DFT results

Compound & System & Theory & Remark & Arithmetic mean of the H-N ICOHP over added H atoms bonded to 1 N [eV] & Average covalent bond order ICOBI between H and N for newly added H bonded to 1 N \\
\hline
GaN(10-10):OH,H (one OH per top Ga, one H per top N) + 8.1 HCl nm⁻² & 0.99 nm² cell & r2SCAN+rVV10 & a rebuilt layer, which a real surface needn't reach; from a provisional projection & -9.22 & 0.82 \\